Simulation summary

According to r2SCAN+rVV10, SrAlSiN3 (Cc) has a density ρ of 4.21 g/cc, a ΔE vs. competing phases of 1 meV per atom and an E_coh of 5.68 eV per atom. Experiment gives SrAlSiN3 (orthorhombic, Cmc21) a density of 4.145 g/cm³ (calculated from X-ray cell). According to r2SCAN, Mg2WMo5Se8 (P1) has a density ρ of 6.67 g/cc, a ΔE vs. competing phases of 39 meV per atom and an E_coh of 4.49 eV per atom. At the r2SCAN level, LiPO3NH3 (R3) shows a density ρ of 1.89 g/cc, a ΔE vs. competing phases of 22 meV per atom and an E_coh of 4.34 eV per atom. According to HSE06, Ni2Cu2Zn3Sn (R-3m) has a density ρ of 8.73 g/cc and a ΔE vs. competing phases of 21 meV per atom. According to r2SCAN+rVV10, Cs3Sc8Zr4O8N8 (P3) has a density ρ of 5.19 g/cc, a ΔE vs. competing phases of 40 meV per atom, an E_coh of 6.56 eV per atom and a density of states at the Fermi energy of 0.12 per eV per atom. According to r2SCAN+rVV10, CaAl12Si4O27 (P-3) has a density ρ of 3.89 g/cc, a ΔE vs. competing phases of 24 meV per atom and an E_coh of 6.55 eV per atom. According to r2SCAN, BeB2O4 (Cc) has a density ρ of 3.15 g/cc, a ΔE vs. competing phases of 21 meV per atom and an E_coh of 6.62 eV per atom. At the r2SCAN level, ThGeTe (Imm2) shows a density ρ of 8.70 g/cc, a ΔE vs. competing phases of -99 meV per atom, an E_coh of 5.17 eV per atom and a density of states at the Fermi energy of 0.06 per eV per atom. When ThGeTe (tetragonal) is measured, the density is 8.97 g/cm³ (powder, X-ray density). According to r2SCAN+rVV10, CuHg2AlSe4 (I-4) has a density ρ of 6.75 g/cc, a ΔE vs. competing phases of 7 meV per atom and an E_coh of 3.01 eV per atom. At the r2SCAN level, Li7CuCo8C32O32 (R3m) shows a density ρ of 1.80 g/cc and an E_coh of 5.65 eV per atom. According to r2SCAN, Zn3In3N4 (R3m) has a density ρ of 6.10 g/cc, an E_coh of 3.08 eV per atom and a density of states at the Fermi energy of 0.01 per eV per atom. According to r2SCAN, Hf2GeB2 (P-6m2) has a density ρ of 11.15 g/cc, an E_coh of 6.65 eV per atom and a density of states at the Fermi energy of 0.19 per eV per atom. According to r2SCAN+rVV10, CsCuWTe4 (I-4) has a density ρ of 6.21 g/cc, a ΔE vs. competing phases of 49 meV per atom and an E_coh of 3.69 eV per atom. According to PBEsol, Ba4CaGe2 (C2/c) has a density ρ of 4.59 g/cc, a ΔE vs. competing phases of 46 meV per atom and a density of states at the Fermi energy of 0.17 per eV per atom. According to PBEsol, CsTi4W6In4 (P4/mmm) has a density ρ of 9.59 g/cc, a ΔE vs. competing phases of 121 meV per atom and a density of states at the Fermi energy of 0.62 per eV per atom. According to r2SCAN, Rb2Hf5TaN9 (Cm) has a density ρ of 8.80 g/cc and an E_coh of 6.53 eV per atom. At the r2SCAN level, NiCu2N (P4/mmm) shows a density ρ of 6.29 g/cc, a ΔE vs. competing phases of 274 meV per atom, an E_coh of 4.04 eV per atom and a density of states at the Fermi energy of 0.37 per eV per atom. According to r2SCAN, Mn3N (I4/mmm) has a density ρ of 6.13 g/cc, a ΔE vs. competing phases of 49 meV per atom, an E_coh of 3.95 eV per atom and a density of states at the Fermi energy of 0.39 per eV per atom. According to r2SCAN, Hf(CN2)2 (R-3) has a density ρ of 4.15 g/cc, a ΔE vs. competing phases of 97 meV per atom and an E_coh of 6.37 eV per atom. At the r2SCAN level, orthorhombic perovskite SrHfO3 (Pnma) shows a density ρ of 7.65 g/cc, a ΔE vs. competing phases of -49 meV per atom and an E_coh of 7.00 eV per atom. Experiment gives it a density of 7.6 g/cm³ (orthorhombic perovskite). According to r2SCAN, MnTi2O6 (P21/c) has a density ρ of 4.55 g/cc, a ΔE vs. competing phases of 23 meV per atom and an E_coh of 6.16 eV per atom. According to r2SCAN, Hf13Ta2WC9N7 (P4/mmm) has a density ρ of 13.50 g/cc, an E_coh of 7.88 eV per atom and a density of states at the Fermi energy of 0.29 per eV per atom. According to r2SCAN+D4, LiPt4Te4 (P-3m1) has a density ρ of 10.81 g/cc, a ΔE vs. competing phases of 64 meV per atom and a density of states at the Fermi energy of 0.38 per eV per atom. According to r2SCAN, Ag3ZnIn (P-1) has a density ρ of 9.45 g/cc, a ΔE vs. competing phases of 36 meV per atom, an E_coh of 2.51 eV per atom and a density of states at the Fermi energy of 0.23 per eV per atom.